Calculated properties

We ran r2SCAN+rVV10//rev-vdW-DF2 on the surface reaction Hf(NH2)Br_ads → Hf(NH)Br_ads + H_ads on HfN(100), Hf/N termination (remark: this method puts whole depositions too far uphill; the program warned about an electronic state) and found that its ΔE_rxn (species adsorbed separately) is -0.54 eV.
When the gas-phase dissociative ionization e⁻ + SeHMe → SeH⁺ + CH3 + 2 e⁻ is calculated with ωB97M-V//ωB97X-D3(BJ) (remark: not checked against measurements), the thermochemical threshold E_th(0 K) is 12.40 eV.
When the product complex of the gas-phase oxygen transfer MoO2Cl2 + CO → MoOCl2 + CO2 (singlet state) is calculated with PW6B95-D3(BJ)//ωB97X-D3(BJ) (remark: not checked against measurements; spin-contaminated), the enthalpy minus the summed enthalpies of the isolated reactants, all at 298 K is 44.1 kJ/mol.
When substitutional W in cubic diamond (carbon) is calculated with DD-RSH-CAM, the maximum stable charge state, q_max is 2 e and the lowest stable charge state q is -1 e.
When Ba-doped SrTiO3 perovskite (1 Ba replacing Sr per 4 f.u.) ((110) film clamped to the lattice of SrRuO3, space group Pm, pseudocubic axes a ≤ b) is calculated with PBEsol on r2SCAN+rVV10 geometries (remark: not checked against measurements; functionals give different space groups; for one orientation of the dopants), the average BEC of Ba along a is 2.76 e, the mean Born effective charge Z*_bb of Ba is 2.76 e, the mean Born effective charge Z*_cc of Ba is 2.73 e, the average BEC of Sr along a is 2.57 e, the mean Born effective charge Z*_bb of Sr is 2.57 e and the mean Born effective charge Z*_cc of Sr is 2.56 e.
When the Rh(110) slab with a single Sn-for-Rh substitution at 1.2 Å depth is calculated with BEEF-vdW on rescaled rev-vdW-DF2 geometries (remark: the same calculation in rev-vdW-DF2 missed its lab check on pure metals), the Sn-for-Rh substitution energy vs. α-Sn(s) and Rh(s) is -1.24 eV.
When an Y atom occupying a Hf lattice site in HfO2 (hafnium dioxide) [Pca2_1] is calculated with r2SCAN with HSE06 band edges + a polaron self-interaction correction (remark: a charge may not be stable; this method missed its lab check on levels), the zero-phonon energy for electron capture at a centre of charge 0 is 5.28 eV, the lattice relaxation energy for electron capture by the 0 charge state is 1.11 eV, the mean phonon energy of the q → q − 1 electron-capture transition with q = 0 is 52 meV, the HR factor S, lower limit (e⁻ capture, charge state 0) is 21.2, the configuration-coordinate crossing-point barrier for electron capture by the 0 charge state is 3.94 eV and the full width at half maximum of the emission band at 300 K for electron capture at charge 0 is 0.65 eV.
When a vanadium atom occupying a Si lattice site in beta-silicon nitride (energetically preferred configuration in each charge state) is calculated with r²SCAN (remark: not checked against measurements), the relaxation volume in charge state 0 is 5.9 Å³.
When the reaction SiMe3(NMe2) → SiMe3* + NMe2* (SiMe3(NMe2) = (dimethylamino)trimethylsilane) on bare amorphous Al2O3 (1.11 nm² cell) is calculated with r2SCAN+rVV10 (remark: this method missed its lab check on barriers; one patch of a glass that a learned potential made), the surface reaction barrier starting from the adsorbed state is 0.42 eV and the transition-state energy relative to the separated reactants is -1.53 eV.
When the reaction Co(CH3NC(CH2)NCH3)(Me-amd)* → Co(Me-amd)* + CH3NC(CH2)NCH3* on Si-terminated CoSi2(111) (Me-amd: N,N'-dimethylacetamidinate) is calculated with rev-vdW-DF2 (remark: this method missed its lab check; the barrier may be too low, as DFT didn't follow the whole path), the E_TS − E_IS, with the adsorbed reactant as initial state is 1.02 eV.
We ran r2SCAN+rVV10 on single Al atom on freestanding monolayer 1H-MoTe2 with a V_Mo defect (at its adsorption site) and found that its atoms-in-molecules (AIM) charge on Al is 1.98 e, its Hirshfeld moment on Al is 0.04 μ_B, its N↑ − N↓ is 3 μ_B and its shortest Al–Te distance d_min is 2.77 Å.
We ran GGA-PBEsol on Li3Tl [Fm-3m] (structure optimized with r2SCAN) and found that its ballistic conductance per unit area across the (001) plane is 0.724 ×10¹⁵ S/m², its ballistic conductance per unit area across the (110) plane is 0.718 ×10¹⁵ S/m² and its ballistic conductance per unit area across the (111) plane is 0.734 ×10¹⁵ S/m².
We ran PBE0-D3(BJ)//ωB97X-D3(BJ) on the gas-phase dissociative electron attachment e⁻ + ScCl3(SMe2) → ScCl2(SMe2)⁻ + Cl (remark: not checked against measurements; a ground state's spin is unsure) and found that its thermochemical threshold E_th(0 K) is 4.71 eV.
When La5Cu4P4O4Cl2 [I4/mmm] (structure optimized with r2SCAN) is calculated with r²SCAN, the ballistic conductance per unit area across the (001) plane is 0.00198 ×10¹⁵ S/m², the ballistic conductance per unit area across the (100) plane is 0.191 ×10¹⁵ S/m², the ballistic conductance per unit area across the (110) plane is 0.166 ×10¹⁵ S/m², the ballistic conductance per unit area across the (101) plane is 0.190 ×10¹⁵ S/m² and the ballistic conductance per unit area across the (111) plane is 0.165 ×10¹⁵ S/m².
We ran r2SCAN+rVV10 on initially bare cubic TaN(100), after replacing 7.8 N per nm² by 3 F each (0.77 nm² cell) (remark: a rebuilt layer, which a real surface needn't reach; r2SCAN+rVV10's magnetism here may be an artefact; the slab may be too thin; the starting surface has a lower form) and found that its mean net atomic charge (Bader) before modification, surface Ta that gains 1 added F neighbours is 1.94 e, its post-modification mean Bader charge of surface Ta bound to 1 added F is 2.03 e, its average initial length of the Ta–N back bonds left unbroken by the modification, for surface Ta atoms that bond to 1 added F is 2.201 Å and its mean Ta–N back-bond length after modification, intact back bonds of surface Ta bonded to 1 added F is 2.191 Å.
We ran r²SCAN on the asymmetric Σ51 (1 -4 0)/(-10 -2 7) grain boundary (48.9°) in bcc Mo with an interstitial O atom (site at rank 2 of 121 in descending stability according to a machine-learned interatomic potential, solute atoms per area 0.81 nm⁻²) (remark: not checked against measurements) and found that its binding energy relative to the solute's most stable bulk Mo site, negative when bound is -2.71 eV.
When one Ar atom in Nb2O5 with an amorphous structure (lowest-energy site in one cell, centered 2.61 Å from the nearest atom of the pristine glass, shortest contact Ar–O 2.77 Å) is calculated with PBE0-D3(BJ) on r2SCAN+rVV10 geometries (remark: not checked against measurements; a learned potential made the glass), the solution energy (relative to the free gas, negative if bound) is 0.35 eV.
We ran optB88-vdW//rev-vdW-DF2 on splitting of chemisorbed CH2CH into adsorbed C2H2 and a hydrogen adatom on Al-terminated RuAl(100) (remark: the same calculation in rev-vdW-DF2 missed its lab check) and found that its E_TS − E_IS, with the adsorbed reactant as initial state is 1.07 eV.
We ran r2SCAN+rVV10 on the reaction AlHMe2 → AlMe2* + H* (dissociative adsorption) on clean iridium (111) surface (in-plane supercell area 1.02 nm²) (remark: the saddle covers only a later part of the step; the saddle may be that of another motion) and found that its transition-state interatomic distance of the Al–H bond broken in the reaction is 2.00 Å and its lower bound on the size of the imaginary frequency along the reaction coordinate at the TS is 106 cm^-1.
We ran optB86b-vdW on r2SCAN geometries on Ag migration by the vacancy mechanism in Cu [Fm-3m] (on Cu's site, paired with a vacancy of Cu) (remark: not checked against measurements) and found that its migration barrier in all three dimensions is 0.72 eV, its maximum saddle-point energy of the dopant-moving jumps, with the lowest dopant–vacancy pair as zero is 0.59 eV and its solute–vacancy binding enthalpy at 0 K (positive when the pair is bound) is 0.13 eV.
When titanium at the coincidence-lattice interface of copper (111) with the nitrogen-terminated (111) face of TiN (solute coverage 1 atom per 0.66 nm², 4:3 coincidence cell, 30° rotation, TiN strained -2.4% and -2.4%) is calculated with r²SCAN (remark: this method missed its lab check; an idealized interface, with no sites tried inside the TiN; the two sides sheared, so it depends on the coverage), the solute-induced change in the work of separation per solute atom in the Rice-Wang model, solute on the Cu side after fracture (negative = embrittling) is 2.62 eV and the change in ideal work of separation per area, solute remaining on the Cu surface is 0.63 J/m^2.
When RuH(PF3)* → Ru(PF3)* + H* on Ru/Si-terminated RuSi(110) with the CsCl structure is calculated with optB88-vdW//rev-vdW-DF2 (remark: this method puts whole depositions too far uphill), the ΔE_rxn (species adsorbed separately) is 0.49 eV.
We ran LDA on polar orthorhombic (Pca21) Hf0.5Zr0.5O2 with Ga on 3.12% of the cation sites and Ta on 3.12% of the cation sites (stress-free, one quasi-random Hf15Zr15GaTaO64 cell, single domain, axis 1 the long one and 3 along the polarization as counted from fluorite) (remark: not checked against measurements) and found that its piezoelectric stress constant e33 is -1.69 C m⁻², its piezoelectric stress constant e31 is -1.54 C m⁻², its piezoelectric stress constant e32 is -1.63 C m⁻², its piezoelectric stress constant e15 is -0.22 C m⁻² and its piezoelectric stress constant e24 is 0.76 C m⁻².
We ran r²SCAN on a pair made of a P atom occupying a C lattice site and O at an interstitial site in 4H-silicon carbide [P6_3mc] (4H polytype, charge -1, Cs symmetry, further mode above the host's phonon bands: the 2nd highest of 2, largest on a C with 4 Si as neighbours) (remark: the structure may be metastable in r2SCAN) and found that its harm. freq. is 982 cm^-1.
When the reaction Si-O + HF → Si-F + H-O of one molecule with one Si-O bond in amorphous Si36O75H6 cell representing SiO2 with one OH per six silicon atoms (at one Si–O–Si linkage of 138°, 1.62 Å breaking bond selected for a low-energy final state, target Si bonded to 4 O, leaving O to 2 Si) is calculated with PBE0-D3(BJ) on r2SCAN+rVV10 geometries (remark: the glass is a bond-switching model), the calculated Γ-point band gap of the cell before the molecule is introduced is 8.18 eV, the calculated reactant-state energy gap of the cell at the Gamma point (molecule alongside) is 8.08 eV, the calculated HOMO–LUMO gap of the transition-state cell at Γ is 8.05 eV and the calculated supercell band gap at Γ in the product state is 7.88 eV.
When layered hexagonal AlN (layers constrained to be planar) with 16.7% of all cations replaced by B, exclusively in alternate basal planes (no external stress, supercell composition Al40B8N48) is calculated with r2SCAN+rVV10, the effective coordination of Al atoms is 4.3, the mean bond distance of Al to its bonded neighbours is 1.916 Å, the effective coordination of B atoms is 3.2, the mean bond distance of B to its bonded neighbours is 1.547 Å, the effective coordination of N atoms is 3.4 and the mean bond distance of N to its bonded neighbours is 1.788 Å.
We ran HSE06 on wurtzite Zn0.67Mg0.33O with Na on 4.17% of the cation sites and compensating vacancies on 2.08% of the O sites (zero stress, one Zn30Mg16Na2O47 special quasirandom structure (SQS), single-domain) (remark: the same calculation in r2SCAN+rVV10 missed its lab check) and found that its piezo coefficient d33 is 14.6 pm/V, its piezo coefficient d31 is -6.3 pm/V, its piezo coefficient d15 is -9.1 pm/V and its thin-film piezoelectric coefficient d33,f along c, substrate-clamped is 7.98 pm/V.
We ran PBE0-D3(BJ)//ωB97X-D3(BJ) on gaseous MoCl(CO)2 (name: dicarbonylchloromolybdenum) (remark: a ground state's spin is unsure) and found that its electronic energy of the S = 1/2 state relative to the S = 3/2 state is 0.12 eV.
We ran r2SCAN-D4//PBE0-D3(BJ) on the gas-phase reaction Rh(MeCp)(chd) → Rh(cyclo[CH2CHCHCHCHCH]) + cyclo[C(CH3)CHCH2CHCH] (chd: 1,3-cyclohexadiene) (remark: not checked against measurements; a ground state's spin is unsure) and found that its 298 K enthalpy of reaction is 357.0 kJ/mol.
When a Si atom (in C3H9Si; bonded to 3 C, and to Si of the surface) of reacted SiMe3(OH) (split into C3H9Si (on Si) and OH (on Si)) on bare Si(100), with buckled dimers (p(2×2)) (coverage 0.85 per nm²) is calculated with HSE06 ΔSCF on r2SCAN+rVV10 geometries (remark: its lab check passed, but had no case like this; other products may be lower), the Si 2p3/2 XPS binding energy referred to the vacuum level of the surface before adsorption and calibrated to a single measured peak is 104.83 eV and the Si 2p3/2 binding energy shift relative to the substrate peak is 0.54 eV.
We ran ωB97M-V//ωB97X-D3(BJ) on gaseous ScCl(SMe) (name: chloro(methanethiolato)scandium) (remark: not checked against measurements) and found that its electron affinity E(optimized neutral) − E(optimized anion) is 1.24 eV.
When an In atom (bonded to 6 O; 2.77 Å from the defect) at interstitial H (charge -1; as a hydroxyl; nearest metals Zn at 2.4 Å, Zn at 2.5 Å, Zn at 2.6 Å, In at 2.8 Å and Zn at 3.1 Å) in amorphous In-Ga-Zn oxide (In:Ga:Zn = 1:1:2) is calculated with LAK on r2SCAN geometries (remark: such values missed their lab check, which had only other elements; a learned potential made the glass; it may ionize in a larger cell; metals trap two of the electrons, and in HSE06 such forms are almost never as stable as charge +1), the ¹¹⁵In NQCC (C_Q) is 311 MHz.